{"compound": "HfO2 with an interfacial layer of SiO2 on Si0.75Ge0.25(001) strained to match silicon", "system": "model's 2 O atoms bonded to two Si and one Hf in the amorphous SiO2 on the channel's lower face in a stack", "method": "PBEsol on HSE06 geometries", "remark": "atoms' shifts narrowly missed their lab check; one small model of the interface; the alloy is an ordered stand-in; includes this model's interface dipole", "mean O 1s binding energy shift in the initial-state approximation with respect to the average line position within the amorphous SiO2 on top of the channel [eV]": 0.84, "minimum initial-state O 1s BE shift vs. the mean BE inside a-SiO2 on the channel's top face [eV]": 0.73, "maximum initial-state contribution to the O 1s chemical shift with respect to the interior average of the amorphous SiO2 on the channel's upper surface [eV]": 0.94}
{"compound": "two-atom system of uncharged Ag and Ba in free space", "system": "classical trajectories on the repulsive branch of the lowest potential curve found, at the stated c.m. energy", "method": "scalar-relativistic PBE0", "remark": "not checked against measurements", "transport cross section at 100 eV [Å²]": 5.41, "transport cross section at 300 eV [Å²]": 3.55, "transport cross section at 1000 eV [Å²]": 2.05, "transport cross section at 3000 eV [Å²]": 1.11}
{"compound": "dissociative electron attachment to gas-phase AlH(SH) forming SH⁻ and AlH", "method": "r2SCAN-D4//ωB97X-D3(BJ)", "remark": "not checked against measurements", "Eth (thermochemical, 0 K) [eV]": 0.72}
{"compound": "gaseous MnO(OH)2⁺", "system": "triplet, cation of: dihydroxooxomanganese", "method": "ωB97X-D3(BJ)", "remark": "a ground state's spin is unsure", "charge on the Mn atom from Hirshfeld population analysis (HPA) [e]": 0.86, "Hirshfeld net atomic charge of the lone O substituent at the central Mn [e]": -0.02, "net Hirshfeld charge per coordinated OH group [e]": 0.08, "Hirshfeld ρs(Mn)": 2.11, "unpaired spin population on the terminal O of the central Mn from Hirshfeld analysis": -0.39, "Hirshfeld Nα − Nβ for each hydroxo ligand": 0.14}
{"compound": "Si", "system": "substitutional Zr dopant, neutral, Zr relaxed off-center", "method": "DFT-HSE06", "remark": "from a small supercell, whose images affect the defect strongly", "on-site IFC of Zr (softest axis) [eV/Å²]": 5.7, "on-site IFC of Zr (intermediate axis) [eV/Å²]": 16.2, "on-site force constant of Zr along the stiffest direction [eV/Å²]": 16.2}
{"compound": "wz-AlN:Mg,Hf with 25% Mg and 25% Hf as percentages of all cation sites", "system": "σ = 0, single SQS configuration, Al24Mg12Hf12N48", "method": "DFT (LDA)", "remark": "the same calculation in r2SCAN+rVV10 missed its lab check", "thickness-extensional coupling factor squared, k_t² [%]": 41.0}
{"compound": "Si2CN4", "space_group": "Aea2", "system": "As at the C position, for atomic reservoirs at Δμ(As) = 0 eV and Δμ(C) = 0 eV, zero being the pure element", "method": "r2SCAN with HSE06 band edges + a polaron self-interaction correction", "remark": "the host itself is unstable; the chemical potentials are unsure; not converged with the cell's size; not checked against measurements", "E_f(q = 0, EF = E_VBM) [eV]": 2.45}
{"compound": "V_O in a-In2O3", "system": "N = 180 atoms, sample 1", "method": "DD-PBE0 + transition-state theory with r2SCAN prefactors", "remark": "a learned potential made the glass; not checked against measurements; corrected for the glass's own relaxation; a lower path may be missing", "log10 of the defect diffusion coefficient in cm²/s for charge state +2 at 100 °C": -13.2, "log10 of the defect diffusion coefficient in cm²/s for charge state +2 at 200 °C": -10.7, "log10 of the defect diffusion coefficient in cm²/s for charge state +2 at 300 °C": -9.1, "log10 of the defect diffusion coefficient in cm²/s for charge state +2 at 400 °C": -8.1}